Simulation summary

Crystal & System & Method & Remark & ¹⁷O QCC (C_Q) [MHz] \\
\hline
amorphous oxide with a metal composition of In:Ga:Zn = 3:1:1 & O atom (bonded to 3 In, 1 Ga and 1 Zn at 2.09 to 2.29 Å), sample 7, generated by quenching, no defect introduced & LAK on r2SCAN geometries & such values missed their lab check; a learned potential made the glass & 1.38 \\
amorphous In-Zn oxide (In:Zn = 1:3) & O atom (bonded to 4 Zn; 2.77 Å from the defect) at interstitial H (charge -1; as H on metal; nearest metals Zn at 1.6 Å, Zn at 1.7 Å, Zn at 2.8 Å, Zn at 3.1 Å and Zn at 3.2 Å) & HSE06 on r2SCAN geometries & such values missed their lab check; a learned potential made the glass; usually not the lowest form at this charge; includes a lasting rearrangement of the glass & 1.94 \\